Computed values

r²SCAN run on GaN (gallium(III) nitride), O interstitial defect, charge -2, C3v symmetry, local vibrational mode: the 2nd highest of 3 found about its light atoms, in a phonon gap finished: mode kinetic energy fraction on the 3rd-largest contributor of 3 nearby N atoms = 0.02, angle between the c axis and the displacement of the defect O atom = 8 °